First-principles data

[HSE06 on r²SCAN+rVV10 geometries] polar orthorhombic (Pca21) ZrO2 with Al on 3.12% of the cation sites and V on 3.12% of the cation sites, stress-free, one quasi-random Zr30AlVO64 cell, uniform polarization reversal with oxygen crossing the cation planes, through Pbcm (remark: not checked against measurements): ferroelectric switching energy barrier = 163.0 meV per formula unit
[rev-vdW-DF2] reaction Cu(P(CH3)3)(acac)(g) + Al(CH3)3(g) → Cu(s) + Al(acac)(CH3)2(g) + P(CH3)3(g) + CH3(g), acac: acetylacetonate (remark: this method missed its lab check, putting depositions too far uphill): ZPE-uncorrected reaction energy (electronic energies only) = -0.54 eV, reaction Gibbs energy at 200 °C with all gaseous species at partial pressures of 1 bar = -1.13 eV, reaction Gibbs energy at 300 °C with all gaseous species at partial pressures of 1 bar = -1.23 eV, reaction Gibbs energy at 400 °C with all gaseous species at partial pressures of 1 bar = -1.33 eV